Computed values

| crystal | system | theory | remark | charge state stable throughout the band gap of amorphous InGa₃Zn₂O₈ [e] |
|---|---|---|---|---|
| substitutional Sn on an Ga site near the amorphous HfO₂/amorphous InGa₃Zn₂O₈ interface | a-InGa₃Zn₂O₈ side of interface 1, d = 1.4 Å | r²SCAN | one site in one model; shallow levels aren't counted; includes a wider rearrangement of the stack | 1 |
| oxygen vacancy (V_O) close to the interface between amorphous Al₂O₃ and amorphous InGa₃Zn₂O₈ | a-Al₂O₃ side of interface 2, d = 0.4 Å | HISS | one site in one model; shallow levels aren't counted; includes a wider rearrangement of the stack; a lower structure may be missing | 2 |